DFT results

## Ca2CdP2 [Cmc21]
r²SCAN shifted to the HSE06 gap results
calculated onset above band gap: 0.23 eV
onset of direct absorption at 10 per μm: 2.70 eV
direct absorption at 589 nm: 0.079 per μm
efficiency of an ideal solar cell 0.5 μm thick by direct absorption: 16.1 %

## KCr(C2O4)2·2H2O [C2/m]
HSE06 results
sizes of the largest moments within atomic spheres (Cr): 2.46 μB

## TaRhGe [P-6m2]
r²SCAN results
interband ε2 (0.5 eV): 54
interband ε2 (0.75 eV): 31
interband ε2 (1 eV): 23
interband ε2 (1.25 eV): 25
interband ε2 (1.5 eV): 33
interband ε2 (2 eV): 26

## La2CoIr3Si4 [P-4m2]
r²SCAN results
sizes of spin moments (with spin-orbit coupling, Co): 1.02 μB